amorphous SiO2 with 4.1 OH per nm², band of the Hf-N stretch of N bonded to two C and Hf (mixed with the rock of CH3 bonded to C; the higher in wavenumber of 2 such; one mode per cell) at the reacting site before the step O-H* + O-Hf(NEtMe)3* → (O)2Hf(NEtMe)2* + HNEtMe (earlier: Hf(NEtMe)4 binds at O-H and loses NEtMe as HNEtMe), 1.5 nm² cell | GGA-PBEsol (remark: not checked against measurements; one small patch, and a learned potential made the glass; rough, from few k-points) | infrared intensity (per cell, summed over both in-plane directions): 4.2 km/mol